Simulation summary

When (Al, Ta) co-doped monoclinic ZrO2 (P21/c) with 6.25% Al and 6.25% Ta on the cation sites (+2% biaxial strain relative to the polar phase's (001) plane, lowest-energy orientation for this phase, one Zr28Al2Ta2O64 SQS cell) is calculated with LDA (remark: not checked against measurements), the shortest edge of the pseudocubic cell is 5.065 Å, the middle edge of the pseudocubic cell is 5.076 Å and the longest edge of the pseudocubic cell is 5.312 Å.
When reacted PhSH (split into C6H5S (on Mo) and H (on Mo)) on clean (110) surface of molybdenum (θ = 0.89 nm⁻²) is calculated with r2SCAN on r2SCAN+rVV10 geometries (remark: other products may be lower), the work function with the adsorbate is 3.98 eV.
When bis(cyclopentadienyl)dihydridomolybdenum adsorbed on a full inhibitor layer of acetylacetone (enol) (bound by Hacac + NH2* → C5H7O2* + NH3; 3.4 per nm²) on amorphous Si3N4 with 4.3 NH2 and 4.3 NH per nm² (1.16 nm² cell) is calculated with transition-state theory on HSE06-D3(BJ)//r2SCAN+rVV10 (remark: not checked against measurements; one patch of a glass that a learned potential made; the slab has a lower form; with estimated vibrations), the Arrhenius activation energy of molecular desorption (250 °C) is 0.58 eV, the log10 of the rate constant of molecular desorption in s⁻¹ (150 °C) is 10.1, the log10 of the rate constant of molecular desorption in s⁻¹ (250 °C) is 11.4 and the log10 of the rate constant of molecular desorption in s⁻¹ (350 °C) is 12.3.
When a Ga atom (bonded to 6 O; to 5 O without the defect; 3.71 Å from the defect) at an O vacancy holding one H (charge +1; as H on metal; the missing O was bonded to 3 Ga; nearest metals Ga at 1.9 Å, Ga at 2.2 Å, Ga at 2.3 Å, Ga at 3.3 Å and Ga at 3.7 Å) in amorphous Ga2O3 is calculated with r²SCAN (remark: not checked against measurements; a learned potential made the glass; without the cell's charged background, about 0.2 eV higher per unit of positive charge; with the core hole its sign may differ), the initial-state Ga 1s binding-energy shift (relative to its element's mean in the defect-free film) is -0.22 eV and the initial-state Ga 1s binding-energy shift (relative to the same atom without the defect) is -0.10 eV.